According to PBE0, ScInN2 (R-3m) has a calculated direct gap Eg,dir of 4.445 eV. At the HSE06@PBE level, tetragonal ZnSnO2 (P4mm, tetragonal) (at 4 GPa) shows a calculated direct gap Eg,dir of 1.985 eV. At the revPBE+D3 level, tetragonal ordered Sn0.5Ge0.5O2 (I41md, tetragonal) shows a calculated direct gap Eg,dir of 0.362 eV. According to SCAN, hexagonal NbNaS2 (P63/mmc, hexagonal) has a calculated direct gap Eg,dir of 1.457 eV. According to vdW-DF-cx, rocksalt sodium fluoride (Fm-3m, cubic) has a calculated direct gap Eg,dir of 6.250 eV. Measurements on NaF (Fm-3m) find a band gap of 11.5 eV (approximate). According to hybrid DFT (HSE06), Sn5CdO6 (Cm) has a calculated direct gap Eg,dir of 1.436 eV. At the DFT-PBE level, LiCuIBr (P3m1) shows a calculated direct gap Eg,dir of 1.833 eV. According to rev-vdW-DF2, rutile stannic oxide (P42/mnm, tetragonal) has a calculated direct gap Eg,dir of 0.775 eV. Experimentally, it has a band gap of 3.6 eV (n-type). According to TASK, Be2Cd2Se3Te (P3m1) has a calculated direct gap Eg,dir of 2.521 eV. At the HSE06@PBE level, monoclinic LN (LiNbO3) (Cc, monoclinic) (at 12 GPa) shows a calculated direct gap Eg,dir of 5.704 eV. In experiments on LiNbO3 (R3c) at ambient pressure, the smallest direct gap is 3.8 eV (single crystal, optical absorption). At the DFT-PBE level, hexagonal chromium disilicide (-0.75% biaxial strain in the (0001) plane) shows a calculated direct gap Eg,dir of 0.552 eV. Measurements on unstrained CrSi2 (P6222) find a smallest direct gap of 0.67 eV (optical absorption). At the GW (G0W0@PBE) level, tetragonal CuLi2NaO2 (I4mm, tetragonal) (+3% biaxial strain in the (001) plane) shows a calculated direct gap Eg,dir of 4.333 eV. At the AM05 level, trigonal Nb2Ca4O9 (P-3m1, trigonal) shows a calculated direct gap Eg,dir of 3.072 eV. At the HSE06@PBE level, YNbO4 (Cmmm) shows a calculated direct gap Eg,dir of 4.452 eV. When YNbO4 (C2/c) is measured, the optical gap is 4.1 eV (absorbance spectrum). At the hybrid DFT (HSE06) level, trigonal ZrHfSiO6 (P3m1, trigonal) shows a calculated direct gap Eg,dir of 3.869 eV. At the mBJ level, PbSnHf2O6 (P4/mmm) (at 6 GPa) shows a calculated direct gap Eg,dir of 2.960 eV. At the DFT-PBEsol level, a two-dimensional crystal of antimony tritelluride (Sb2Te3) shows a calculated direct gap Eg,dir of 0.778 eV. At the HSE06@PBE level, AsPN2Cl4 (Cm) (+3% uniaxial strain along [010]) shows a calculated direct gap Eg,dir of 4.425 eV. At the HSEsol level, hexagonal ordered W0.75Mo0.25Te2 (P-6m2, hexagonal) shows a calculated direct gap Eg,dir of 1.245 eV. At the BLYP level, a sheet of BiSbS3 (+2.4% biaxial strain in its plane) shows a calculated direct gap Eg,dir of 1.362 eV. At the HSEsol level, CdZn3S3Se (P3m1) shows a calculated direct gap Eg,dir of 2.534 eV. At the LAK level, orthorhombic Al3BiLa2O9 (Cmmm, orthorhombic) shows a calculated direct gap Eg,dir of 4.117 eV. According to DFT-PBE, monoclinic ordered Al0.25Ga0.75P0.75As0.25 (Cm, monoclinic) has a calculated direct gap Eg,dir of 1.366 eV. At the DFT-PBEsol level, cubic GeTe (Fm-3m) (remark: doubtful: the gap is so narrow that the bands may be crossed or inverted) shows a calculated direct gap Eg,dir of 0.103 eV.